AM05 run on NaN3 (C2/m) finished: volume = 15.3 Å³ per atom
PBEsol0 run on strontium orthostannate (P42/ncm) finished: onset of strong absorption (10 per μm) = 6.138 eV, reflectance at 589 nm = 8.391 %, refractive index at 589 nm = 1.816, extinction coefficient at 589 nm = 0.000, refractive index at 193 nm = 2.167, extinction coefficient at 193 nm = 0.208
r2SCAN run on Ti3CrN4 (R-3m) finished: density of states within about 0.2 eV of the Fermi level = 0.332 states/eV per atom, spin polarisation near the Fermi level = -21.10 %, largest spin moment on one atom = 2.499 μB
HSE06 run on Cd2Mg6S5Te3 (P3m1), (0001) in-plane biaxial strain of +1%, no out-of-plane cell relaxation finished: mean distance to the nearest neighbour = 2.562 Å, shortest distance from Mg to its first shell of neighbours = 2.441 Å, longest distance from Mg to its first shell of neighbours = 2.812 Å